Formula	Symmetry	Theory	Result
ZnInBi	F-43m	r2SCAN+rVV10	Zn 3d partial density of states at the Fermi level per eV per Zn atom 0.003; In 5s partial density of states at the Fermi level per eV per In atom 0.062; In 5p partial density of states at the Fermi level per eV per In atom 0.094; Bi 6s partial density of states at the Fermi level per eV per Bi atom 0.015; Bi 6p partial density of states at the Fermi level per eV per Bi atom 0.14
WAl6	Cmcm	r2SCAN	electric field gradient V_zz at W -5.31 ×10²¹ V/m²; tungsten electric field gradient (EFG) asymmetry parameter 0.49
Rb2KFeF6	Fm-3m	r2SCAN+U	2p orbital population per F atom (occupied states) 5.8; barycentre of the filled part of the F 2p band referenced to the valence band edge E_v -1.98 eV
Ti2Mn2Ir2GaGe	P-4m2	r2SCAN	intensity reflection coefficient at 450 nm 47 %; intensity reflection coefficient at 550 nm 49 %; intensity reflection coefficient at 633 nm 48 %; intensity reflection coefficient at 650 nm 48 %
Cs3KAu2O	Immm	r2SCAN	mean atoms-in-molecules (AIM) basin volume for Cs 39.6 Å3; mean atoms-in-molecules (AIM) basin volume for K 22.6 Å3; mean atoms-in-molecules (AIM) basin volume for Au 52.8 Å3; mean atoms-in-molecules (AIM) basin volume for O 19.5 Å3
K5TaO4Cl2	Amm2	r2SCAN	heat of formation -2.33 eV/atom
Fr3LaSb2O6	P-3m1	r2SCAN	E_hull 0.0 meV atom⁻¹; mass per unit volume 6.48 g/cm^3; ΔE_f with SOC -2.072 eV/atom
Ca2NiPt3Ga4	P-4m2	r2SCAN	magnitude of the Ni quadrupole coupling constant 4.79 MHz; frequency of the uppermost Ni NQR line 2.40 MHz
rhombohedral La2NiMnO6	R-3	r2SCAN+U	3d orbital population per Mn atom (occupied states) 4.8; barycentre of the filled part of the Mn 3d band referenced to the valence band edge E_v -4.08 eV; 2p orbital population per O atom (occupied states) 4.9; barycentre of the filled part of the O 2p band referenced to the valence band edge E_v -2.71 eV
Ca2Pd9Bi	P4/mmm	r2SCAN	V/N 17.1 A^3/atom
C14H12ClNO2	P-1	r2SCAN+rVV10	mean atoms-in-molecules (AIM) charge on C 0.17 e; mean atoms-in-molecules (AIM) charge on H 0.14 e; mean atoms-in-molecules (AIM) charge on O -1.24 e; mean atoms-in-molecules (AIM) charge on N -1.35 e; mean atoms-in-molecules (AIM) charge on Cl -0.26 e
HfZr2NiCu2Al3	Amm2	r2SCAN	resistivity–mean free path product along the worst axis 57.9 ×10⁻¹⁶ Ω m²
Cr4ZnC2As	P-6m2	r2SCAN	3d orbital population per Cr atom (occupied states) 5.0; band center ε_3d − E_F of occupied Cr states -2.56 eV; 3d orbital population per Zn atom (occupied states) 10; band center ε_3d − E_F of occupied Zn states -7.20 eV; 2p orbital population per C atom (occupied states) 3.4; band center ε_2p − E_F of occupied C states -4.43 eV
GaSe2	P-1	r2SCAN+rVV10	mean atoms-in-molecules (AIM) basin volume for Ga 14.6 Å3; mean atoms-in-molecules (AIM) basin volume for Se 32.7 Å3
Cs2CeI4Br2	C2/m	r2SCAN+rVV10	hydrostatic pressure coefficient of the energy gap 17.0 meV/GPa; calculated ∂E_g/∂(ln V) -0.22 eV; calculated derivative of the smallest direct gap with respect to ln V -0.22 eV; inverse volume compressibility 13.1 GPa
RbBaNpO4	I4mm	r2SCAN	magnetization 0.18 T